orthorhombic In4 Ni2 O9 (Cmcm, orthorhombic)
functional: r²SCAN+U
formation energy from the elements: -1.50 eV/atom

monoclinic Mg2 Sc2 Te5 (Cm, monoclinic)
functional: r²SCAN+rVV10
formation energy from the elements: -1.23 eV/atom

rhombohedral calcium dicarbide (CaC₂) (R-3m, rhombohedral)
functional: DFT-r2SCAN
formation energy from the elements: 0.17 eV/atom
experimental value: CaC2 (α): formation enthalpy -59.02 kJ/mol, or -0.2039 eV/atom (298 K)

monoclinic F1 Ta5 (C2/m, monoclinic), NSP calculation
functional: DFT-r2SCAN
formation energy from the elements: -0.64 eV/atom